Simulation summary

We ran HSE06 on r²SCAN+rVV10 geometries on F-doped 2H-WS₂ (P63/mmc, 6.25% of S sites substituted, 2.3×10²¹ cm⁻³) (bulk layered crystal, periodic array of neutral dopants, at the undoped r2SCAN+rVV10 lattice, site symmetry m, no spin-orbit coupling) (remark: not checked against measurements; another form is close in energy, and other methods may prefer it) and found that its doping-induced shift of the lowest majority-spin CBM sublevel is -0.159 eV, its spectral weight carried by the lowest component of the split majority-spin conduction band edge is 31 %, its energy change from undoped to doped crystal for the second-lowest majority-spin sublevel of the conduction band minimum is -0.016 eV, its spectral weight of the second-lowest level into which the conduction band edge splits, majority spin is 14 %, its doping-induced shift of the third-lowest level into which the conduction band edge splits, majority spin is 0.125 eV and its SW of the third-lowest conduction-band-edge sublevel, majority spin is 20 %. When InGaZnO₄:Re (R3m, 11.1% substitution on the Ga site, [Re] = 1.4×10²¹ cm⁻³) (crystal with Ga and Zn in separate layers, periodic array of neutral dopants, at the undoped r2SCAN lattice, site symmetry m, no spin-orbit coupling) is calculated with DFT-r2SCAN (remark: not checked against measurements; another form is close in energy, and other methods may prefer it; the conduction band edge is ill-defined), the doping-induced shift of the lowest majority-spin CBM sublevel is -0.512 eV, the spectral weight carried by the lowest component of the split majority-spin conduction band edge is 38 %, the energy change from undoped to doped crystal for the second-lowest majority-spin sublevel of the conduction band minimum is 0.350 eV and the spectral weight of the second-lowest level into which the conduction band edge splits, majority spin is 59 %. When hexagonal SiC (4H, P6₃mc) with 3.0×10²¹ Pb atoms/cm³ occupying 6.25% of the C positions (periodic array of neutral dopants, site beside 4 Si (hexagonal), at the undoped r2SCAN lattice, site symmetry 3m, no spin-orbit coupling) is calculated with TASK on r²SCAN geometries (remark: not checked against measurements; the structure may be peculiar to so small a cell; another form is close in energy, and other methods may prefer it; the doped cell is a semimetal; the conduction band edge is ill-defined), the shift of the lowest split CBM level upon doping is -3.246 eV, the spectral weight (split conduction band edge, lowest level) is 8 %, the conduction band edge shift ΔE_c on doping (second-lowest split level) is -0.284 eV, the spectral weight of the second-lowest level of the split conduction band edge is 15 %, the energy shift upon doping of the third-lowest level of the split conduction band minimum is 0.090 eV and the spectral weight of the third-lowest CBM-derived level is 34 %. We ran DFT-r2SCAN on phosphorus-doped GaSb (F-43m) with a dopant concentration of 5.5×10²⁰ atoms/cm³ (3.12% of the antimony replaced) (periodic array of neutral dopants, at the undoped r2SCAN+rVV10 lattice, no spin-orbit coupling) (remark: not checked against measurements) and found that its shift of the lowest split CBM level upon doping is -0.157 eV, its spectral weight (split conduction band edge, lowest level) is 73 %, its conduction band edge shift ΔE_c on doping (second-lowest split level) is 0.144 eV and its spectral weight of the second-lowest level of the split conduction band edge is 24 %.